DFT results

Crystal  Theory  Remark  Result  measured
lithium(110)/boron subarsenide (10-11)  r2SCAN+rVV10 with HSE06 band edges  this method failed a lab check: a barrier's change between two metals on one substrate  electron barrier 0.792 eV; hole barrier 2.60 eV  -
CuPd(110)/scandium disilicate (111) (thortveitite type)  r2SCAN+rVV10 with HSE06 band edges  -  electron barrier 2.53 eV  -
Im-3m Ta(100) on Pmc21 AlInN2(010) [wurtzite (10-10)]  r2SCAN+rVV10 with HSE06 band edges  this method failed a lab check: a barrier's change between two metals on one substrate  electron barrier 0.309 eV; hole barrier 2.21 eV  -
aluminum(110)/indium phosphate (112)  r2SCAN+rVV10 with HSE06 band edges  this method failed a lab check: a barrier's change between two metals on one substrate  electron barrier 0.394 eV; hole barrier 4.13 eV  -
titanium hydride (101)/silver(III) oxide (010)  r2SCAN+rVV10 with HSE06 band edges  this method failed a lab check: a barrier's change between two metals on one substrate  electron barrier 0.436 eV; hole barrier 1.26 eV  -
Fm-3m TiN(100) on P63/m Si3N4(10-10)  r2SCAN+rVV10 with HSE06 band edges  this method failed a lab check: a barrier's change between two metals on one substrate  electron barrier 3.30 eV; hole barrier 2.49 eV  -
silver(110)/Li2AgSb(110), coincidence cell 2  r2SCAN+rVV10 with HSE06 band edges  this method failed a lab check: a barrier's change between two metals on one substrate  electron barrier 0.865 eV; hole barrier -0.200 eV  -
FeAl6(111)/aluminum fluoride (01-12)  r2SCAN+rVV10 with HSE06 band edges  this method failed a lab check: a barrier's change between two metals on one substrate  electron barrier 2.52 eV; hole barrier 8.23 eV  -
aluminum(111)/nickel tungstate (120)  r2SCAN+rVV10 with HSE06 band edges  this method failed a lab check: a barrier's change between two metals on one substrate  electron barrier 0.667 eV; hole barrier 3.22 eV  -
platinum(110)/yttrium fluorosulfide (0001), coincidence cell 3  r2SCAN+rVV10 with HSE06 band edges  this method failed a lab check: a barrier's change between two metals on one substrate  electron barrier 3.12 eV; hole barrier 0.408 eV  -
Fm-3m Al(111) on C2/m Ca3V2O8(201)  r2SCAN+rVV10 with HSE06 band edges  this method failed a lab check: a barrier's change between two metals on one substrate  electron barrier 0.536 eV; hole barrier 4.47 eV  -
gallium nitride channel with an a-Si0.8B0.2O1.9 dielectric  r2SCAN with hybrid band edges  a learned potential made the glass; this method failed a lab check: barrier for electrons  electron barrier 4.21 eV  -
chromium(110)/hafnium silicate (101) (zircon type)  r2SCAN+rVV10 with HSE06 band edges  -  electron barrier 2.99 eV  -
nickel(001)/gallium oxide (0001) (corundum structure)  r2SCAN+rVV10 with HSE06 band edges  -  electron barrier 1.38 eV  Ni on Ga2O3 (β): Schottky barrier for electrons = 1.1 eV (298 K, Ni/Au contact, ideality factor 1.08)
tantalum(100)/Sr3SiO(010)  r2SCAN+rVV10 with HSE06 band edges  this method failed a lab check: a barrier's change between two metals on one substrate  electron barrier 0.619 eV; hole barrier 0.0644 eV  -
calcium–zinc selenide (110) interface  r2SCAN with HSE06 band edges  this method failed a lab check: a barrier's change between two contacts on one III–V crystal; this method failed a lab check: a barrier's change between two nitrides or other such compounds on Si or Ge  electron barrier 0.521 eV; hole barrier 1.77 eV  -